Sr3Cu in Cmcm by r2SCAN+rVV10 → mean net atomic charge of Sr from Bader analysis 0.76 e, mean net atomic charge of Cu from Bader analysis -2.29 e
Ca3MgAl8 in R3m by DFT (r2SCAN) → K0 62 GPa
Nb2CSe2 in R-3m by r2SCAN+rVV10 → optical absorption per unit volume of a small spherical particle in water between 400 and 700 nm 12 μm²/μm³, optical absorption per unit volume of a small spherical particle in water between 700 and 1350 nm 6.3 μm²/μm³
Rh5Pt in P4/mmm by DFT (r2SCAN) → optical absorption per unit volume of a small spherical particle in water between 400 and 700 nm 6.6 μm²/μm³, optical absorption per unit volume of a small spherical particle in water between 700 and 1350 nm 1.4 μm²/μm³
CaAgSn2S4 in P2/m by DFT (r2SCAN) → average Bader volume per Ag atom 20.1 Å3, average Bader volume per Ca atom 12.9 Å3, average Bader volume per Sn atom 20.0 Å3, average Bader volume per S atom 26.6 Å3
Sr2Pt2Bi3 in C2/m by r2SCAN+rVV10 → EFG Vzz (Sr) 4.86 ×10²¹ V/m², (Vxx − Vyy)/Vzz at the Sr site 0.79, absolute value of the nuclear quadrupole coupling constant of strontium 35.9 MHz, highest NQR transition frequency for Sr 5.67 MHz
Li3MnTi2S6 in C2/m by r2SCAN + spin-orbit coupling → mL(Ti) with the spin axis along [1 0 0.15] -0.005 μ_B, orbital magnetic moment of titanium with spins along the b axis -0.008 μ_B
UMn4Al8 in I4/mmm by DFT (r2SCAN) → G 81.1 GPa, Young modulus 192 GPa, Poisson's coefficient ν 0.18, ρ 5.52 g/cm³, modulus of hydrostatic compression 101 GPa, universal anisotropy index A^U 0.26 [experimental value: density = 5.6 g/cm³ (ThMn12 type, X-ray density)]
As2Te2Se in R-3m by r2SCAN+rVV10 shifted to the HSE06 gap → calculated absorption onset relative to the band gap 0.21 eV, direct absorption onset at α = 10 μm⁻¹ 1.25 eV, linear absorption coefficient (direct transitions, 589 nm) 79 per μm, ideal solar conversion efficiency of a 0.5 micron thick PV cell without phonon-assisted absorption 23.4 %
Y4CuAg2Al in R-3m by DFT (r2SCAN) → volume per atom 23.1 A^3/atom
NaTlReCl6 in P-31c by r2SCAN+rVV10 → Tl 6s electron count per atom (filled states) 2.0, occupied Tl 6s band center relative to the valence band maximum -3.46 eV, Tl 6p electron count per atom (filled states) 0.7, Re 5d electron count per atom (filled states) 4.9, occupied Re 5d band center relative to the valence band maximum -3.06 eV, Cl 3p electron count per atom (filled states) 5.4
BaAg2PbCl6 in R3 by DFT (r2SCAN) → bandgap (r2SCAN, SOC not included) 3.07 eV